First-principles data

Ti2CrSi6 in C222 by TPSS (remark: doubtful: it includes the strain energy of another functional's geometry) => formation enthalpy -0.53 eV/atom